DFT results

chalcopyrite cadmium tin diphosphide (#122), Rh_Cd, 1 of 8 replaced; r2SCAN meta-GGA; lattice constant a: 5.914 Å; lattice constant c: 11.45 Å; mean distance from the doped site to its 4 nearest neighbours: 2.283 Å; change in volume per atom: -1.911 %
Nb5Al3 (I4/mcm), (101) surface, 9.1 Å film; HSE06 hybrid DFT; work function: 4.14 eV
(010) BaLaCuS3 surface (#11), 8.1 Å slab; HSE12s; electron affinity: 2.39 eV
MgZn6Se5Te2 (#160); HSE06 hybrid DFT; calculated widest gap near the Fermi level: 1.216 eV; calculated gap between filled and empty levels: 1.216 eV
3R β-CuCNS, Pt_Cu, 1 of 8 replaced; AM05 (remark: doubtful: it includes the strain energy of another functional's geometry); substitution energy: 1.67 eV
Na3Bi (P-3c1), (10-11) surface, 10.3 Å film; DFT (PBEsol); electron affinity: 3.17 eV
Mo3Ge4Si2 (C2/m), neutral Mo vacancy (next to 5 Ge and 5 Si), 27-atom cell; optB88-vdW; density of states within about 0.4 eV of the Fermi level: 0.208 states/eV per atom
Hf4O, (010)-oriented slab, ca. 14 Å thick, outermost hafnium exchanged for titanium; r2SCAN meta-GGA (remark: doubtful); work function: 3.27 eV
filled skutterudite SrPt4Ge12, Ga_Ge, 1 of 24 replaced; PET-MAD-S 1.6 (machine-learned potential); substitution energy: -0.10 eV
ZnAl2GeN4 (I-42m), Bi substituting for Zn, 1 in 5; OFR2 (remark: doubtful); net spin moment of the cell: 0.333 μB; largest spin moment on one atom: 0.052 μB
ScPb2BiO6 (P21/c); DFT (PBEsol); bulk modulus: 142 GPa
LiSb3O4Cl2 (#38); HSE06 hybrid DFT; lattice constant a: 5.282 Å; lattice constant b: 5.291 Å; lattice constant c: 11.82 Å; density: 5.096 g/cm³; mean distance to the nearest neighbour: 2.313 Å; shortest distance between two atoms: 2.063 Å
LaY2B6 (#166); HSEsol; volume: 12.5 Å³ per atom
stannite Cu2HgSnTe4, Ag_Cu, 1 of 8 replaced; r2SCAN+rVV10; substitution energy: 0.13 eV
(001) Au5Ag6Zn surface (#71), 12.0 Å slab; r2SCAN+D4 (remark: doubtful: it includes the strain energy of another functional's geometry); surface energy: 1.23 J/m²
(100) Au4Cu4In surface (#87), 8.0 Å slab; HISS (remark: doubtful); density of states within about 0.2 eV of the Fermi level: 0.233 states/eV per atom